Simulation summary

HSE06 ΔSCF on r²SCAN+rVV10 geometries run on pristine anatase TiO2(101), surface Ti atom (bonded to 5 O, and to N of the adsorbate; 0.8 Å below the adsorbate-free surface's top heavy atom) beside intact adsorbed aniline, adsorbed at an areal density of 0.86/nm² (remark: less sure, as electrons probably drifted into a level that the hole pulls down; less sure for a transition metal in a compound) finished: binding energy offset of the titanium 2p3/2 photoemission peak from the substrate's own peak = -0.21 eV
scalar-relativistic r²SCAN run on Lu–Ta pair (neutral atoms, isolated), lowest-energy state found, zero impact parameter, as a function of c.m. collision energy (remark: not checked against measurements) finished: internuclear separation at closest approach for E = 300 eV = 0.967 Å, internuclear separation at closest approach for E = 1000 eV = 0.747 Å, internuclear separation at closest approach for E = 3000 eV = 0.571 Å
PBEsol ΔSCF on HSE06 geometries run on amorphous HfO2 on amorphous In3GaZn2O8, Zn atom (bonded to 3 O at 1.86 to 1.92 Å; 1.3 Å from the defect's centre; 1.5 Å into the amorphous In3GaZn2O8 from the interface) at an O vacancy with added 2 H (charge +4; 0.3 Å into the amorphous In3GaZn2O8 from the interface) in a stack (remark: atoms' shifts narrowly missed their lab check; one small model of the interface; includes a wider rearrangement of the stack; the passivant doesn't stay bonded at the defect) finished: Zn 2p core-electron binding energy shift (ΔCEBE), zeroed at the interior average of the amorphous In3GaZn2O8 film without the defect = 1.42 eV, Zn 2p core-level shift in the initial-state approximation, relative to the average for atoms inside the amorphous In3GaZn2O8 in the absence of the defect = 1.71 eV, final-state term in ΔE_B(Zn 2p), taking the interior mean of the defect-free amorphous In3GaZn2O8 as zero = -0.29 eV
transition-state theory on rev-vdW-DF2//r²SCAN+rVV10 run on bare (-111) surface of monoclinic HfO2, reaction SiH3(NSi2H6) → SiH3* + NSi2H6* (dissociative adsorption), computational cell spanning 1.31 nm^2 (remark: r2SCAN+rVV10 missed its lab check on barriers; a higher saddle may lie on the way) finished: base-10 logarithm of the forward reaction rate constant (s⁻¹) from the adsorbed complex at 100 °C = 10.8, base-10 logarithm of the forward reaction rate constant (s⁻¹) from the adsorbed complex at 200 °C = 11.4, base-10 logarithm of the forward reaction rate constant (s⁻¹) from the adsorbed complex at 300 °C = 11.7, base-10 logarithm of the forward reaction rate constant (s⁻¹) from the adsorbed complex at 400 °C = 12.0
DFT (r2SCAN) run on Si3Ge (P-4m2) with Be on 2.08% of the Si sites (7.5×10²⁰ cm⁻³), ordered alloy, periodic array of neutral dopants, site beside 2 Si and 2 Ge, at the undoped r2SCAN lattice, site symmetry mm2, no spin-orbit coupling (remark: the same calculation in HSE06 missed its lab check; another form is close in energy, and other methods may prefer it) finished: calculated bandgap shift upon doping, measured between the host-like band edges = -0.083 eV
B2GP-PLYP-D3(BJ)//ωB97X-D3(BJ) run on the gas-phase dissociation WO2(NEt2)2 → WO2(NEt2) + NEt2 (remark: not checked against measurements) finished: dissociation energy at 0 K = 4.08 eV
DD-PBE0 on HSE06 geometries run on aluminum nitride (AlN), C_N-C_N pair, charge -1, spin 1/2, about Cs symmetry, nucleus: Al with 3 N at 1.89 to 1.92 Å and 1 C at 1.92 Å, 1.92 Å from the atom with the most spin, mean of 2 alike (remark: the isotropic part lacks core polarization) finished: ²⁷Al isotropic hyperfine coupling constant = 9.69 MHz, ²⁷Al anisotropic hyperfine constant b (A∥ = a + 2b) = 4.70 MHz
DFT (r2SCAN) run on amorphous Ga-Zn mixed oxide with a molar Ga-to-Zn ratio of 2:1, O atom (of those within 4 Å) whose 1s level changes most at an O vacancy holding one H (charge -1; with two electrons trapped on metals) (remark: such values missed their lab check; a learned potential made the glass; some sites may ionize in a larger cell; some sites include a lasting rearrangement of the glass) finished: mean abs(C_Q) of ¹⁷O over 26 sites = 4.85 MHz, smallest absolute ¹⁷O NQCC (C_Q) of 26 oxygen sites = 2.28 MHz, ¹⁷O C_Q magnitude (max of 26 sites) = 6.11 MHz, variability (1 SD) in the magnitude of the ¹⁷O QCC (C_Q) across 26 sites = 1.00 MHz, unsigned ¹⁷O QCC (C_Q), avg. of the 11 O(2 Ga, 1 Zn) sites = 5.21 MHz, unsigned ¹⁷O QCC (C_Q), avg. of the 3 O(2 Ga, 2 Zn) sites = 3.22 MHz